bare tetragonal SrTiO3(001), SrO-ended, recoil ejection of Sr from the surface, 11.77 eV Sr recoil perpendicular to and away from the surface, site 0.19 Å below the outermost atom, 8 Sr–O surface bonds, cell area 1.21 nm², 0 K, one run
functional: r2SCAN molecular dynamics
force on Sr at 10.14 fs (positive back toward the surface): 2.20 eV/Å
force on Sr at 21.35 fs (positive back toward the surface): 2.93 eV/Å
force on Sr at 33.5 fs (positive back toward the surface): 3.48 eV/Å
force on Sr at 44.71 fs (positive back toward the surface): 4.02 eV/Å
force on Sr at 60.47 fs (positive back toward the surface): 4.26 eV/Å
force on Sr at 78.47 fs (positive back toward the surface): 2.46 eV/Å